Computed values

Calculations on MnAgIn2Se4 [I-42m] with vdW-DF2 yield a D(E) averaged from about 0.4 eV below to about 0.4 eV above E_F of 0.310 states/eV per atom, a near-E_F spin polarization of -51.20 % and a largest local spin magnetic moment μ_spin of 4.213 μB. Calculations on a Ge substitutional on Sb in Sr4SbP2 [I-42d] (1 in 4) with r2SCAN+rVV10 yield a D(E) averaged from about 0.4 eV below to about 0.4 eV above E_F of 0.687 states/eV per atom. Calculations on BaCa3Pd [Pm-3m] with GAM yield a D(E) averaged from about 0.4 eV below to about 0.4 eV above E_F of 0.888 states/eV per atom. Calculations on a neutral Mo monovacancy in MoCuAl2 [Cmmm] (32-atom cell) with r²SCAN yield a D(E) averaged from about 0.4 eV below to about 0.4 eV above E_F of 0.340 states/eV per atom. With r²SCAN, we obtain for La2RuAgC [P4/mmm] a D(E) averaged from about 0.4 eV below to about 0.4 eV above E_F of 0.494 states/eV per atom. Calculations on a Pb substitutional on Fe in tetrataenite (NiFe) (1 in 16) with PBEsol yield a D(E) averaged from about 0.4 eV below to about 0.4 eV above E_F of 0.800 states/eV per atom, a near-E_F spin polarization of -33.79 % and a largest local spin magnetic moment μ_spin of 2.672 μB. With r2SCAN+SOC, we obtain for Mg3ZnAl3Ge2 [P31m] a D(E) averaged from about 0.4 eV below to about 0.4 eV above E_F of 0.262 states/eV per atom. With BEEF-vdW, we obtain for Pd2Au16In9 [Cm] (far pair) a D(E) averaged from about 0.4 eV below to about 0.4 eV above E_F of 0.327 states/eV per atom.